First-principles data

1. rhombohedral BaBiO3, +0.8% uniaxial strain along [0001]: r2SCAN meta-GGA calculated band gap Eg 0.35 eV
2. Sn2Ge3Se6 (space group C2, #5): r2SCAN meta-GGA minimum optical phonon frequency ω_min at the Γ point (imaginary modes negative) -53.03 cm⁻¹
3. HfAuAl (space group F-43m): DFT (PBEsol) average volume per atom 20.1 Å³/atom
4. ordered AuBr0.5I0.5 (space group P-42_1m, #113): HSE06+D3(BJ) (remark: doubtful: it relaxed to a cell whose proportions differ from the given one's by over 8%) elastic modulus C13 17.33 GPa, elastic modulus C33 28.22 GPa, elastic modulus C44 8.28 GPa, polycrystalline Poisson's ratio ν (Hill average) 0.347
5. RuSe2 (space group P42/mnm): DFT-LDA calculated band gap Eg 0.00 eV; vs lab value: RuSe2 (Pa-3): band gap 0.9 eV
6. In2Ga2AsBi3 (space group Pmm2, #25): DFT (PBEsol) bulk modulus B 43 GPa
7. RbNa2As (space group R-3m): r2SCAN meta-GGA E_form -0.48 eV per atom
8. ScTaO4 (space group I-4m2, #119): r2SCAN meta-GGA E_form -3.48 eV per atom
9. Ti2Cu3Ga (space group P4/mmm, #123), on the lattice of Ti2Ru3Ga: DFT (PBEsol) (remark: doubtful) DOS near EF (about ±0.2 eV) 0.795 states/eV per atom
10. BeMg3SeTeS2 (space group Cm), -0.8% uniaxial strain along [010]: PET-OMat-S+D3(BJ) (machine-learned potential) total energy per atom referenced to zero strain 0.274 meV/atom, uniaxial tensile stress (negative in compression) -0.473 GPa
11. In3Ga2AlSb6 (space group C222): WC average volume per atom 32.0 Å³/atom
12. AlS (space group Fmm2, #42): AFQMC cohesive energy Ec 4.363 eV per atom
13. NaBa2TaO5 (space group Immm, #71): DFT (PBEsol) minimum optical phonon frequency ω_min at the Γ point (imaginary modes negative) -112.6 cm⁻¹, direction-averaged optical dielectric constant 4.186, n_avg (long-wavelength limit, mean over directions) 2.046
14. TiPdPtGa (space group F-43m, #216): HSE12s minimum optical phonon frequency ω_min at the Γ point (imaginary modes negative) 44.47 cm⁻¹
15. Fr4AuBr3 (space group Cmmm, #65): HSE06 hybrid DFT minimum optical phonon frequency ω_min at the Γ point (imaginary modes negative) 19.37 cm⁻¹
16. CsCl-type MnPd, +2.4% biaxial strain in the (001) plane: rev-vdW-DF2 (remark: not the ground state; doubtful) average Fermi velocity 5.542 10⁵ m/s